{"formula": "Ge(100)-(2×1), with one SH and one H on each dimer, and every SH on the same side of the row", "case": "reaction S-H* + SiMe3(NMe2) → S-SiMe3* + HNMe2 (first ligand exchange), 1.28 nm² cell", "xc": "r2SCAN+rVV10", "Si–S distance for the bond formed in the reaction, in the product [Å]": 2.17}
{"formula": "cyclo[C(CH2CH3)CH2CH2CH2CH] adsorbed on Ni/Si-terminated NiSi(111)", "xc": "optB88-vdW//rev-vdW-DF2", "remark": "the same calculation in rev-vdW-DF2 missed its lab check", "adsorption energy E_ads (negative = bound) [eV]": -1.70, "E_f (vs. CH4(g), H2(g)) [eV]": 4.18}
{"formula": "[Bi(HO2)2(H2O)4]⁺ in aqueous solution", "case": "roughly octahedral, singlet, ligand bound by 2 O, protonated at O ×2; ligand, in any protonation state: peroxide", "xc": "B3LYP-D4/C-PCM with no outer waters", "maximum harmonic frequency ω_max [cm⁻¹]": 3828}
{"formula": "zinc blende gallium arsenide", "case": "Sn_As defect, charge -1, atom: Sn with 4 Ga at 2.53 to 2.54 Å, part of the defect", "xc": "PBEsol ΔSCF on r2SCAN geometries", "remark": "such values missed their lab check, which had only other elements; one k-point can split like atoms by about 0.3 eV", "Sn 3d core-level shift with respect to Sn_Ga in the +1 charge state [eV]": -2.20}